Calculated properties

SrNiH6 [R-3m, No. 166] (reaction: release_H2) was studied in the RPA on a reaction (on r2SCAN's orbitals), where its reaction energy for H2 release in the random phase approximation equals -0.93 eV per molecule.
GeAsSe [C2/m, No. 12] was studied in HSE, where its calculated band-gap energy equals 1.1 eV.
Within r2SCAN+rVV10, Ag2SnTeSe2 [Cc, No. 9] is found to have a calculated band-gap energy of 0.2 eV.
Within r²SCAN, Ba4P2O [I4/mmm] is found to have a density of 4.68 g/cm3, a decomposition energy ΔEd (compound minus competing phases) of 13 meV per atom and a cohesive energy of 4.21 eV/atom.
Within r²SCAN, CdAs2O6 (cadmium metaarsenate) [P-31m, No. 162] is found to have a shear modulus of 70 GPa and a Young's modulus (Y) of 181 GPa.
Pr2IrB10 [Pbam, No. 55] was studied in r²SCAN (remark: 4f moments left out), where its net spin moment equals 0.0 Bohr magnetons per atom.
Within PBEsol+DMFT at 600 K, BiFeO3 [P4mm] is found to have a DMFT fractional weight of one magnetic ion species in the states at the poorer gap edge of 0.00 %.
LiBF4 [P3121] was studied in HSE, where its calculated direct band gap equals 10.88 eV.
BaSrMgTeO6 [P4/nmm, No. 129] was studied in r²SCAN, where its E_form equals -2.5 eV/atom.
The (100) surface of AgGaO2 [Pna21] was studied in r²SCAN, where its surface energy γ equals 1.0 J m⁻².
Within rev-vdW-DF2, Pt2S3 (platinum sesquisulfide) [R-3m, No. 166] is found to have a density of 9.01 g/cm3, a decomposition energy ΔEd (compound minus competing phases) of 49 meV per atom and an electronic density of states at the Fermi level N(EF) of 0.24 per eV per atom.
PH4Br (phosphonium bromide) [P4/nmm, No. 129] was studied in r2SCAN+rVV10, where its shear modulus equals 12 GPa and its Young's modulus (Y) equals 30 GPa.
Within r²SCAN, FeTh2N3 [Immm, No. 71] is found to have a shear modulus of 93 GPa and a Young's modulus (Y) of 236 GPa.
Cr(BF4)F [C2/c, No. 15] was studied in r2SCAN+U, where its calculated band-gap energy equals 2.2 eV.
Within AFQMC on cohesion (with the RPA's size correction), Sc2Ti2O7 [C2/m, No. 12] is found to have an AFQMC cohesive energy of 6.826 eV/atom and a fraction of the cohesive energy due to electron correlation of 36 %.
Within r²SCAN, Ni3Ir8 [C2/m, No. 12] is found to have a bulk modulus B0 of 325 GPa.
α-Sr2Cu(BO3)2 was studied in r2SCAN+U, where its E_form equals -2.7 eV/atom.
Within r²SCAN, Ce2Ni5Ga5 [Pmmm, No. 47] is found to have a shear modulus of 64 GPa and a Young's modulus (Y) of 163 GPa.
ScRh2Pb [Fm-3m, No. 225] was studied in r²SCAN, where its maximum local magnetic moment equals 0.39 μ_B, its spontaneous magnetization equals 0.13 T, its Fermi-level spin polarization magnitude equals 28 % and its energetic preference for ferromagnetism over the lowest-lying alternative ordering equals 15 meV per magnetic atom.
Within r2SCAN+rVV10, Ga2SbP [P-4m2, No. 115] is found to have an E_form of -0.3 eV/atom.
the (10-12) beta′-Mg9Si5 surface was studied in r²SCAN, where its surface energy γ equals 1.0 J m⁻².
GdCoAl4 [Cmcm, No. 63] was studied in r²SCAN, where its maximum local magnetic moment equals 7.12 μ_B, its spontaneous magnetization equals 0.00 T, its Fermi-level spin polarization magnitude equals 0.00 % and its energetic preference for ferromagnetism over the lowest-lying alternative ordering equals -17 meV per magnetic atom.
Within r2SCAN+U+rVV10, CaCu3Sn4O12 [Im-3, No. 204] is found to have a shear modulus of 98 GPa and a Young's modulus (Y) of 253 GPa.
Th2Al3Si [Pmm2, No. 25] was studied in r²SCAN, where its atomic volume equals 23 Å³ per atom.
Al2Sb2Te5 [P-3m1, No. 164] was studied in the RPA on formation and cohesion (on r2SCAN's orbitals), where its atomisation energy per atom within the random phase approximation (RPA) equals 2.78 eV/atom and its E_f (RPA) equals -0.227 eV/atom.
HfTa3C4 [Pm-3m, No. 221] was studied in a learned potential, Reuss's bound at 300 K, on a structure that the potential relaxed and DFT didn't, where its bulk modulus in the Reuss approximation at room temperature computed with a machine-learned force field equals 308.8 GPa.
PbFCl-type calcium hydride bromide was studied in r2SCAN+rVV10, where its shear modulus equals 21 GPa and its Young's modulus (Y) equals 52 GPa.
Within HSE06+D3, CdZnTe2 [P-4m2] is found to have an atomic volume of 30 Å³ per atom.
the (10-17) Th2CN surface [R-3m, No. 166] was studied in r²SCAN, where its workfunction equals 2.2 eV.
HoMn6Sn6 [P6/mmm] was studied in r²SCAN, where its density equals 8.02 g/cm3, its decomposition energy ΔEd (compound minus competing phases) equals 2 meV per atom and its electronic density of states at the Fermi level N(EF) equals 0.52 per eV per atom.
CuBC4N4 (copper(I) tetracyanoborate) [P-43m, No. 215] was studied in r²SCAN, where its calculated band-gap energy equals 3.5 eV.
Within r²SCAN, Li3Al2 [R-3m, No. 166] is found to have an atomic volume of 16 Å³ per atom.